Simulation summary

r2SCAN+rVV10 shifted to the HSE06 gap gives C22H28I2N4Ni (P-1) an absorption threshold for vertical transitions at α = 1 μm⁻¹ of 4.69 eV, a computed absorption onset relative to the band gap of 0.71 eV, an absorption threshold for vertical transitions at α = 10 μm⁻¹ of 5.13 eV, an α at 589 nm (direct transitions only) of 0.00 per μm and an ideal PCE at 0.5 μm absorber thickness (direct transitions only) of 0.0 %. r2SCAN+rVV10 shifted to the HSE06 gap gives Rb6AuBr2Cl3 (No. 12) an absorption threshold for vertical transitions at α = 1 μm⁻¹ of 4.07 eV, a computed absorption onset relative to the band gap of 0.04 eV, an absorption threshold for vertical transitions at α = 10 μm⁻¹ of 4.07 eV, an α at 589 nm (direct transitions only) of 0.00 per μm and an ideal PCE at 0.5 μm absorber thickness (direct transitions only) of 0.0 %. r2SCAN+rVV10 shifted to the HSE06 gap gives GdHBrCl (No. 164) an absorption threshold for vertical transitions at α = 1 μm⁻¹ of 4.98 eV, a computed absorption onset relative to the band gap of 0.09 eV, an absorption threshold for vertical transitions at α = 10 μm⁻¹ of 5.58 eV, an α at 589 nm (direct transitions only) of 0.00 per μm and an ideal PCE at 0.5 μm absorber thickness (direct transitions only) of 0.0 %. r2SCAN shifted to the HSE06 gap predicts that CsRb2HgH5 (I4/mcm) has an absorption threshold for vertical transitions at α = 1 μm⁻¹ of 3.95 eV, a computed absorption onset relative to the band gap of 0.11 eV, an absorption threshold for vertical transitions at α = 10 μm⁻¹ of 4.81 eV, an α at 589 nm (direct transitions only) of 0.00 per μm and an ideal PCE at 0.5 μm absorber thickness (direct transitions only) of 0.0 %.